| formula | space group | case | theory | result |
|---|---|---|---|---|
| Li$_8$SiGeO$_8$ | Amm2, no. 38 | - | GLLB-SC | electron effective mass m* 0.72 m_0 |
| Mo6SnS8 | R-3 | +0.8% uniaxial strain along [0001] | PBEsol | ⟨ε$_⊥$⟩ -0.294 % |
| GeBiSbSe$_4$ | R3m, no. 160 | - | rev-vdW-DF2 | heat of formation -0.29 eV per atom |
| ordered Cd$_{0.5}$Zn$_{0.5}$O | P3m1, no. 156 | -0.75% equibiaxial strain in (10$\bar{1}$0) | SevenNet-l3i5 (machine-learned potential) | energy difference ΔE with respect to the unstrained lattice 0.700 meV atom⁻¹; avg. in-plane stress (+ = tension) -1.013 GPa |